{"compound": "gas-phase reaction HfCpCl3 + HOSiH2OSiH2OH → Hf(OSiH2OSiH2OH)Cl3 + CpH", "system": "path: direct proton transfer from the second OH; second reactant: a molecular model of a pair of neighbouring silanols; surface modeled: silica", "method": "transition-state theory with Eckart tunneling on PW6B95-D3(BJ)//ωB97X-D3(BJ)", "remark": "not checked against measurements", "log10 k_HPL at 100 °C (k in cm³/molecule/s)": -21.4, "log10 k_HPL at 200 °C (k in cm³/molecule/s)": -20.7, "log10 k_HPL at 300 °C (k in cm³/molecule/s)": -20.2, "log10 k_HPL at 400 °C (k in cm³/molecule/s)": -19.8}
{"compound": "gas-phase reaction C6H5NH2 + Si(O)(OSiH3)2 → Si(OH)(OSiH3)2(NHC6H5)", "system": "second reactant: a molecular model of a silanone, which is an Si=O; surface modeled: silica", "method": "transition-state theory with Eckart tunneling on r2SCAN-D4//ωB97X-D3(BJ)", "remark": "not checked against measurements; in ωB97M-V at 300 °C it's limited by collisions, so only an upper bound; overstated, as the saddle lies below the reactants", "log10 k_HPL at 100 °C (k in cm³/molecule/s)": -9.5, "log10 k_HPL at 200 °C (k in cm³/molecule/s)": -9.5, "log10 k_HPL at 300 °C (k in cm³/molecule/s)": -9.5, "log10 k_HPL at 400 °C (k in cm³/molecule/s)": -9.6}
{"compound": "vapor-phase conversion of SnCl4 and SiH2Cl2 into SnHCl3 and SiHCl3 by exchange of ligands", "method": "transition-state theory with Eckart tunneling on PBE0-D3(BJ)//ωB97X-D3(BJ)", "remark": "not checked against measurements", "log10 k_HPL at 100 °C (k in cm³/molecule/s)": -31.2, "log10 k_HPL at 200 °C (k in cm³/molecule/s)": -27.7, "log10 k_HPL at 300 °C (k in cm³/molecule/s)": -25.5, "log10 k_HPL at 400 °C (k in cm³/molecule/s)": -23.9}
{"compound": "the gas-phase ligand exchange ZrCl4 + SiH(CH3)3 → ZrHCl3 + SiCl(CH3)3", "method": "transition-state theory with Eckart tunneling on r2SCAN-D4//ωB97X-D3(BJ)", "remark": "not checked against measurements", "log10 k_HPL at 100 °C (k in cm³/molecule/s)": -27.4, "log10 k_HPL at 200 °C (k in cm³/molecule/s)": -24.7, "log10 k_HPL at 300 °C (k in cm³/molecule/s)": -22.9, "log10 k_HPL at 400 °C (k in cm³/molecule/s)": -21.6}
{"compound": "gas-phase reaction HfCp2Cl2 + cyclo[NHSiH2NHSiH2] → Hf(NHSiH2NHSiH2Cl)Cp2Cl", "system": "second reactant: a molecular model of a silazane ring of two Si; surface modeled: silicon nitride", "method": "transition-state theory with Eckart tunneling on PW6B95-D3(BJ)//ωB97X-D3(BJ)", "remark": "not checked against measurements; a structure keeps a stray imaginary mode", "log10 k_HPL at 100 °C (k in cm³/molecule/s)": -17.7, "log10 k_HPL at 200 °C (k in cm³/molecule/s)": -17.5, "log10 k_HPL at 300 °C (k in cm³/molecule/s)": -17.3, "log10 k_HPL at 400 °C (k in cm³/molecule/s)": -17.2}
{"compound": "the gas-phase silylation Ru(acac)2(CO)2 + SiH4 → Ru(SiH3)(acac)(CO)2 + Hacac", "system": "Hacac: acetylacetone (enol), acac: acetylacetonate", "method": "transition-state theory with Eckart tunneling on r2SCAN-D4//ωB97X-D3(BJ)", "remark": "not checked against measurements; part of the path wasn't followed, so the barrier may be higher", "log10 k_HPL at 100 °C (k in cm³/molecule/s)": -25.2, "log10 k_HPL at 200 °C (k in cm³/molecule/s)": -22.7, "log10 k_HPL at 300 °C (k in cm³/molecule/s)": -21.0, "log10 k_HPL at 400 °C (k in cm³/molecule/s)": -19.8}
{"compound": "gas-phase oxygen transfer Ir(acac)(CO) + N2O → IrO(acac)(CO) + N2", "system": "acac: acetylacetonate", "method": "transition-state theory with Eckart tunneling on r2SCAN-D4//ωB97X-D3(BJ)", "remark": "the same calculation in ωB97M-V missed its lab check on rates; needs a change of spin, so may be far slower; strong spin-orbit coupling is left out", "log10 of the high-pressure rate constant k∞ (cm³ molecule⁻¹ s⁻¹) on the singlet potential energy surface at T = 100 °C": -13.3, "log10 of the high-pressure rate constant k∞ (cm³ molecule⁻¹ s⁻¹) on the singlet potential energy surface at T = 200 °C": -13.4, "log10 of the high-pressure rate constant k∞ (cm³ molecule⁻¹ s⁻¹) on the singlet potential energy surface at T = 300 °C": -13.5, "log10 of the high-pressure rate constant k∞ (cm³ molecule⁻¹ s⁻¹) on the singlet potential energy surface at T = 400 °C": -13.5}
{"compound": "formation of Ni(SiH3)2(CO)3 from Ni(CO)3 and Si2H6 by gas-phase oxidative addition", "method": "transition-state theory with Eckart tunneling on CCSD(T)//ωB97X-D3(BJ)", "remark": "the same calculation in ωB97M-V missed its lab check on rates; may be far slower at low pressure; its basis overbinds saddles with such heavy atoms, so the barrier is probably too low", "log10 k_HPL at 100 °C (k in cm³/molecule/s)": -14.5, "log10 k_HPL at 200 °C (k in cm³/molecule/s)": -14.4, "log10 k_HPL at 300 °C (k in cm³/molecule/s)": -14.3, "log10 k_HPL at 400 °C (k in cm³/molecule/s)": -14.1}
{"compound": "gas-phase protolysis Rh(C2H4)2(acac) + HCOOH → Rh(C2H4)2(HCOO) + Hacac", "system": "Hacac: acetylacetone (enol), acac: acetylacetonate", "method": "transition-state theory with Eckart tunneling on r2SCAN-D4//ωB97X-D3(BJ)", "remark": "the same calculation in ωB97M-V missed its lab check on rates", "log10 k_HPL at 100 °C (k in cm³/molecule/s)": -14.3, "log10 k_HPL at 200 °C (k in cm³/molecule/s)": -13.4, "log10 k_HPL at 300 °C (k in cm³/molecule/s)": -13.5, "log10 k_HPL at 400 °C (k in cm³/molecule/s)": -13.6}
{"compound": "protonolysis reaction MoF6 + CH3CH(CH3)OH → Mo(CH3CH(CH3)O)F5 + HF in the gas phase", "method": "transition-state theory with Eckart tunneling on PBE0-D3(BJ)//ωB97X-D3(BJ)", "remark": "the same calculation in ωB97M-V missed its lab check on rates", "log10 k_HPL at 100 °C (k in cm³/molecule/s)": -20.9, "log10 k_HPL at 200 °C (k in cm³/molecule/s)": -19.8, "log10 k_HPL at 300 °C (k in cm³/molecule/s)": -19.0, "log10 k_HPL at 400 °C (k in cm³/molecule/s)": -18.4}
{"compound": "gas-phase reaction Hf(CH3O)3Cp + HOSiH2OSiH2OH → Hf(OSiH2OSiH2OH)(CH3O)3 + CpH", "system": "path: direct proton transfer from the second OH; second reactant: a molecular model of a pair of neighbouring silanols; surface modeled: silica", "method": "transition-state theory with Eckart tunneling on PBE0-D3(BJ)//ωB97X-D3(BJ)", "remark": "not checked against measurements", "log10 k_HPL at 100 °C (k in cm³/molecule/s)": -17.4, "log10 k_HPL at 200 °C (k in cm³/molecule/s)": -17.5, "log10 k_HPL at 300 °C (k in cm³/molecule/s)": -17.5, "log10 k_HPL at 400 °C (k in cm³/molecule/s)": -17.5}
{"compound": "formation of PtH(CH2CHCH2)2I from Pt(CH2CHCH2)2 and HI by gas-phase oxidative addition", "method": "transition-state theory with Eckart tunneling on ωB97M-V//ωB97X-D3(BJ)", "remark": "this method missed its lab check on rates; may be far slower at low pressure", "log10 k_HPL at 100 °C (k in cm³/molecule/s)": -17.8, "log10 k_HPL at 200 °C (k in cm³/molecule/s)": -16.8, "log10 k_HPL at 300 °C (k in cm³/molecule/s)": -16.2, "log10 k_HPL at 400 °C (k in cm³/molecule/s)": -15.7}
{"compound": "gas-phase reaction SiCl4 + HCOOH → SiCl3OCHO + HCl", "method": "transition-state theory with Eckart tunneling on CCSD(T)//ωB97X-D3(BJ)", "remark": "the same calculation in ωB97M-V missed its lab check on rates", "log10 k_HPL at 100 °C (k in cm³/molecule/s)": -26.8, "log10 k_HPL at 200 °C (k in cm³/molecule/s)": -24.2, "log10 k_HPL at 300 °C (k in cm³/molecule/s)": -22.5, "log10 k_HPL at 400 °C (k in cm³/molecule/s)": -21.3}
{"compound": "gas-phase reaction CH3C(O)OH + Si(OCH3)(OSiH3)3 → CH3OH + Si(OSiH3)3(OC(O)(CH3))", "system": "second reactant: a molecular model of a methoxy group; surface modeled: silica", "method": "transition-state theory with Eckart tunneling on PBE0-D3(BJ)//ωB97X-D3(BJ)", "remark": "not checked against measurements", "log10 k_HPL at 100 °C (k in cm³/molecule/s)": -21.3, "log10 k_HPL at 200 °C (k in cm³/molecule/s)": -20.4, "log10 k_HPL at 300 °C (k in cm³/molecule/s)": -19.9, "log10 k_HPL at 400 °C (k in cm³/molecule/s)": -19.4}
{"compound": "gas-phase reaction MoO2F2 + N2H4 → MoO2(NH2NH)F + HF", "method": "transition-state theory with Eckart tunneling on r2SCAN-D4//ωB97X-D3(BJ)", "remark": "the same calculation in ωB97M-V missed its lab check on rates", "log10 k_HPL at 100 °C (k in cm³/molecule/s)": -14.8, "log10 k_HPL at 200 °C (k in cm³/molecule/s)": -14.7, "log10 k_HPL at 300 °C (k in cm³/molecule/s)": -14.7, "log10 k_HPL at 400 °C (k in cm³/molecule/s)": -14.6}
{"compound": "vapor-phase conversion of Rh(CH2CHCH2)3 and SiCl4 into Rh(CH2CHCH2)2Cl and SiCl3CH2CHCH2 by exchange of ligands", "method": "transition-state theory with Eckart tunneling on PW6B95-D3(BJ)//ωB97X-D3(BJ)", "remark": "not checked against measurements; part of the path wasn't followed, so the barrier may be higher", "log10 k_HPL at 100 °C (k in cm³/molecule/s)": -29.6, "log10 k_HPL at 200 °C (k in cm³/molecule/s)": -26.7, "log10 k_HPL at 300 °C (k in cm³/molecule/s)": -24.7, "log10 k_HPL at 400 °C (k in cm³/molecule/s)": -23.3}
{"compound": "the gas-phase reaction NH3 + SiH(NH2)3 → H2 + Si(NH2)4", "system": "second reactant: a molecular model of a hydride on nitride; surface modeled: silicon nitride", "method": "transition-state theory with Eckart tunneling on ωB97M-V//ωB97X-D3(BJ)", "remark": "not checked against measurements", "log10 k_HPL at 100 °C (k in cm³/molecule/s)": -33.0, "log10 k_HPL at 200 °C (k in cm³/molecule/s)": -29.1, "log10 k_HPL at 300 °C (k in cm³/molecule/s)": -26.5, "log10 k_HPL at 400 °C (k in cm³/molecule/s)": -24.7}
{"compound": "the gas-phase oxidative addition RhH(CO)3 + SiH2Cl2 → RhH(SiH2Cl)Cl(CO)3", "method": "transition-state theory with Eckart tunneling on PBE0-D3(BJ)//ωB97X-D3(BJ)", "remark": "the same calculation in ωB97M-V missed its lab check on rates; may be far slower at low pressure", "log10 k_HPL at 100 °C (k in cm³/molecule/s)": -23.6, "log10 k_HPL at 200 °C (k in cm³/molecule/s)": -21.8, "log10 k_HPL at 300 °C (k in cm³/molecule/s)": -20.7, "log10 k_HPL at 400 °C (k in cm³/molecule/s)": -19.9}
{"compound": "the gas-phase abstraction GeCl2 + SiH3 → GeCl + SiH3Cl", "method": "transition-state theory with Eckart tunneling on ωB97M-V//ωB97X-D3(BJ)", "remark": "overstated, as the saddle lies below the reactants", "log10 k_HPL at 100 °C (k in cm³/molecule/s)": -9.4, "log10 k_HPL at 200 °C (k in cm³/molecule/s)": -9.9, "log10 k_HPL at 300 °C (k in cm³/molecule/s)": -10.4, "log10 k_HPL at 400 °C (k in cm³/molecule/s)": -10.8}
{"compound": "the gas-phase protolysis ScBr3 + HCOOH → Sc(HCOO)Br2 + HBr", "method": "transition-state theory with Eckart tunneling on r2SCAN-D4//ωB97X-D3(BJ)", "remark": "the same calculation in ωB97M-V missed its lab check on rates; in ωB97M-V at 300 °C it's limited by collisions, so only an upper bound; overstated, as the saddle lies below the reactants", "log10 k_HPL at 100 °C (k in cm³/molecule/s)": -9.5, "log10 k_HPL at 200 °C (k in cm³/molecule/s)": -9.4, "log10 k_HPL at 300 °C (k in cm³/molecule/s)": -9.4, "log10 k_HPL at 400 °C (k in cm³/molecule/s)": -9.4}
{"compound": "gas-phase reaction SiH2Cl2 + HN(CH3)2 → SiHCl2N(CH3)2 + H2", "method": "transition-state theory with Eckart tunneling on CCSD(T)//ωB97X-D3(BJ)", "remark": "the same calculation in ωB97M-V missed its lab check on rates", "log10 k_HPL at 100 °C (k in cm³/molecule/s)": -31.1, "log10 k_HPL at 200 °C (k in cm³/molecule/s)": -27.8, "log10 k_HPL at 300 °C (k in cm³/molecule/s)": -25.5, "log10 k_HPL at 400 °C (k in cm³/molecule/s)": -23.9}
{"compound": "gas-phase reaction Ru(chd)(CO)2 + SiH3OH → RuH(OSiH3)(chd)(CO)2", "system": "second reactant: a molecular model of a lone silanol, in its smallest model; surface modeled: silica; chd: 1,3-cyclohexadiene", "method": "transition-state theory with Eckart tunneling on ωB97M-V//ωB97X-D3(BJ)", "remark": "not checked against measurements", "log10 k_HPL at 100 °C (k in cm³/molecule/s)": -25.5, "log10 k_HPL at 200 °C (k in cm³/molecule/s)": -23.4, "log10 k_HPL at 300 °C (k in cm³/molecule/s)": -22.0, "log10 k_HPL at 400 °C (k in cm³/molecule/s)": -21.0}
{"compound": "gas-phase protolysis Ir(acac)(CO)2 + N2H4 → Ir(NH2NH)(CO)2 + Hacac", "system": "Hacac: acetylacetone (enol), acac: acetylacetonate", "method": "transition-state theory with Eckart tunneling on PW6B95-D3(BJ)//ωB97X-D3(BJ)", "remark": "the same calculation in ωB97M-V missed its lab check on rates", "log10 k_HPL at 100 °C (k in cm³/molecule/s)": -27.1, "log10 k_HPL at 200 °C (k in cm³/molecule/s)": -24.4, "log10 k_HPL at 300 °C (k in cm³/molecule/s)": -22.6, "log10 k_HPL at 400 °C (k in cm³/molecule/s)": -21.3}
{"compound": "gas-phase ligand exchange MoH2Cp2 + BCl3 → MoHCp2Cl + BHCl2", "method": "transition-state theory with Eckart tunneling on r2SCAN-D4//ωB97X-D3(BJ)", "remark": "not checked against measurements", "log10 k_HPL at 100 °C (k in cm³/molecule/s)": -20.8, "log10 k_HPL at 200 °C (k in cm³/molecule/s)": -19.7, "log10 k_HPL at 300 °C (k in cm³/molecule/s)": -18.9, "log10 k_HPL at 400 °C (k in cm³/molecule/s)": -18.3}